Calculated properties

With PET-OMat-S (machine-learned potential), we obtain for Mg2Sc4Sn3Si (Amm2, orthorhombic) a bulk modulus B of 71 GPa.
Calculations on a neutral ruthenium-site vacancy (VRu) in Li2MgRuO4 (P2/m, monoclinic) (relative to the pure elements, supercell of 32 atoms) with DFT-PBEsol yield a formation enthalpy of 2.84 eV.